Simulation summary

At the HSE06 on r2SCAN+rVV10 geometries level, wurtzite-type GaN with zinc substituted on 16.7% and tin on 16.7% of the cation sites (fully relaxed, one Ga32Zn8Sn8N48 SQS, uniform switching through the layered hexagonal (P6_3/mmc) structure) shows a calculated band-gap energy (at the transition state) of 1.6 eV.
At the HSE06 on r2SCAN+rVV10 geometries level, polar orthorhombic (Pca21) HfO2 with Mg on 6.25% of the cation sites and compensating vacancies on 3.12% of the O sites (uniform switching through the tetragonal structure, (111) film, ε_biax = 0%, one quasirandom Hf30Mg2O62 cell) (remark: the tetragonal structure is distorted) shows a calculated band-gap energy (at the transition state) of 5.9 eV.
According to HSE06 on r2SCAN+rVV10 geometries, polar orthorhombic (Pca21) Hf0.5Zr0.5O2 with Ca on 6.25% of the cation sites and compensating vacancies on 3.12% of the O sites ((001) film, in-plane biaxial strain 0%, a single quasi-random Hf15Zr15Ca2O62 configuration, best (lowest) unconstrained path found for reversing P in 32 f.u.) has a calculated band-gap energy (at the transition state) of 5.2 eV.
At the DFT (r2SCAN) level, orthorhombic antipolar ZrO2 (space group No. 61, Pbca) containing terbium on 6.25% of its cation sites and charge-balancing oxygen vacancies on 1.56% of its O sites (relaxed lattice parameters and positions (zero stress), one Zr30Tb2O63 SQS, no configurational averaging) (remark: not checked against measurements; 4f levels left out) shows a calculated band-gap energy (counting any defect levels) of 3.9 eV.